First-principles data

At the r2SCAN+rVV10 level, CuTcI6 (C2/m, no. 12) shows a volume of 33.8 Å³/atom.
According to r2SCAN+rVV10, RbCmPo2 (R-3m, no. 166) has an electron density of states mass of 1.7 m_e, an effective density of conduction states at 300 K of 5.6e+19 per cm³, a distance to the next conduction band of its spin of 0.02 eV, a hole mass of 0.54 m_e, a hole density of states mass of 0.82 m_e and an effective density of valence states at 300 K of 1.8e+19 per cm³.
At the r²SCAN level, Y4GeSe2S (P2/m, no. 10) shows a bulk modulus of 80 GPa.
According to r2SCAN+U, MnCr2SbO8 (Cmmm, no. 65) has a mean Bader charge (Mn) of 2.05 e, a mean Bader charge (Cr) of 2.02 e, a mean Bader charge (Sb) of 3.11 e and a mean Bader charge (O) of -1.15 e.
At the r²SCAN level, La3Ni4P4O2 (I4/mmm, no. 139) shows a plasma frequency of 3.69 eV, a rms Fermi velocity of 4.85 ×10⁵ m/s, a resistivity times mean free path of 18.1 ×10⁻¹⁶ Ω m², a lowest plasma frequency of 0.32 eV, a highest plasma frequency of 4.52 eV and a resistivity times mean free path along best axis of 12.1 ×10⁻¹⁶ Ω m².
According to r²SCAN, Np2Be4AlSi3 (P-4m2, no. 115) has a volume of 14.7 Å³/atom.
At the r²SCAN level, SrMgRh2Ga2 (P-3m1, no. 164) shows a resistivity times mean free path along worst axis of 81.3 ×10⁻¹⁶ Ω m².
According to r²SCAN, Cs3Eu(AsO4)2 (P21/m, no. 11) has a formation energy of -2.08 eV/atom.
At the r2SCAN+rVV10 level, FrGeH3 (Pmn21, no. 31) shows an electron density of states mass of 1.2 m_e, an effective density of conduction states at 300 K of 3.3e+19 per cm³, a distance to the next conduction band of 0.01 eV, a hole mass of 0.50 m_e, a hole density of states mass of 0.51 m_e and an effective density of valence states at 300 K of 9.1e+18 per cm³.
According to r²SCAN, MgTa4Ru5 (P4/mmm, no. 123) has a bulk modulus of 211 GPa.
According to r2SCAN+rVV10 shifted to the HSE06 gap, Ba6P2NF3 (C2/m, no. 12) has a refractive index at 589 nm (at 36° from a) of 2.73, a refractive index at 589 nm (along b) of 2.77 and a refractive index at 589 nm (at 54° from c) of 2.88.
At the r2SCAN+rVV10 shifted to the HSE06 gap level, SeOF2 (Pca21, no. 29) shows a refractive index at long wavelengths of 1.68, an electronic permittivity of 2.84, a refractive index at 589 nm of 1.71, a birefringence at long wavelengths of 0.030, a birefringence at 589 nm of 0.032 and a Abbe number of 37.